First-principles data

## Al(CH3CH(CH2)CH3)2(Me-amd) adsorbed on Al-terminated θ-CuAl2(001), Me-amd: N,N'-dimethylacetamidinate
r2SCAN+rVV10//rev-vdW-DF2 results
remark: the same calculation in rev-vdW-DF2 missed its lab check on binding energies
ΔG of adsorption at 300 °C and a pressure of 10 Pa, harmonic adsorbate model: -0.01 eV
ΔG of adsorption at 400 °C and a pressure of 10 Pa, harmonic adsorbate model: 0.35 eV

## CH$_{3}$CH(CH$_{3}$)NCHCH$_{3}$ on the mixed cobalt/silicon-terminated CoSi$_{2}$ (110) surface
r2SCAN+rVV10//rev-vdW-DF2 results
remark: the same calculation in rev-vdW-DF2 missed its lab check on binding energies
ΔG of adsorption at 200 °C and a pressure of 10 Pa, harmonic adsorbate model: -0.42 eV
ΔG of adsorption at 300 °C and a pressure of 10 Pa, harmonic adsorbate model: -0.13 eV
ΔG of adsorption at 400 °C and a pressure of 10 Pa, harmonic adsorbate model: 0.16 eV

## HF adsorbate on Ir(100)
r2SCAN+rVV10//rev-vdW-DF2 results
remark: the same calculation in rev-vdW-DF2 missed its lab check on binding energies
ΔG of adsorption at 200 °C and a pressure of 10 Pa, harmonic adsorbate model: 0.57 eV
ΔG of adsorption at 300 °C and a pressure of 10 Pa, harmonic adsorbate model: 0.74 eV
ΔG of adsorption at 400 °C and a pressure of 10 Pa, harmonic adsorbate model: 0.90 eV

## CuI on the (001) face of Al/Cu-terminated η2-CuAl in the b < c < a setting
rev-vdW-DF2 results
remark: this method missed its lab check on binding energies
ΔG of adsorption at 200 °C and a pressure of 10 Pa, harmonic adsorbate model: -2.08 eV
ΔG of adsorption at 300 °C and a pressure of 10 Pa, harmonic adsorbate model: -1.84 eV
ΔG of adsorption at 400 °C and a pressure of 10 Pa, harmonic adsorbate model: -1.60 eV

## Si-terminated Mo$_{5}$Si$_{3}$(110) slab with adsorbed cyclo[CH(SiH$_{3}$)CHCHCHCH]
optB88-vdW//rev-vdW-DF2 results
remark: the same calculation in rev-vdW-DF2 missed its lab check on binding energies; some starts fell apart, so it may be short-lived
ΔG of adsorption at 200 °C and a pressure of 10 Pa, harmonic adsorbate model: -0.17 eV
ΔG of adsorption at 300 °C and a pressure of 10 Pa, harmonic adsorbate model: 0.15 eV
ΔG of adsorption at 400 °C and a pressure of 10 Pa, harmonic adsorbate model: 0.46 eV

## Al(N(CH3)2)2Cp adsorbed on Al-terminated D023-ZrAl3(110)
rev-vdW-DF2 results
remark: this method missed its lab check on binding energies
ΔG of adsorption at 200 °C and a pressure of 10 Pa, harmonic adsorbate model: -1.37 eV
ΔG of adsorption at 300 °C and a pressure of 10 Pa, harmonic adsorbate model: -1.03 eV
ΔG of adsorption at 400 °C and a pressure of 10 Pa, harmonic adsorbate model: -0.69 eV

## Al(CH$_{2}$CHCH$_{2}$)(N(CH$_{3}$)$_{2}$)2/Al-terminated Ni$_{2}$Al$_{3}$(10$\bar{1}$1)
rev-vdW-DF2 results
remark: this method missed its lab check on binding energies
ΔG of adsorption at 200 °C and a pressure of 10 Pa, harmonic adsorbate model: -1.68 eV
ΔG of adsorption at 300 °C and a pressure of 10 Pa, harmonic adsorbate model: -1.31 eV
ΔG of adsorption at 400 °C and a pressure of 10 Pa, harmonic adsorbate model: -0.95 eV

## AlI3 adsorbed on Al-terminated NiAl(100)
rev-vdW-DF2 results
remark: this method missed its lab check on binding energies; some starts fell apart, so it may be short-lived
ΔG of adsorption at 200 °C and a pressure of 10 Pa, harmonic adsorbate model: -1.85 eV
ΔG of adsorption at 300 °C and a pressure of 10 Pa, harmonic adsorbate model: -1.60 eV
ΔG of adsorption at 400 °C and a pressure of 10 Pa, harmonic adsorbate model: -1.35 eV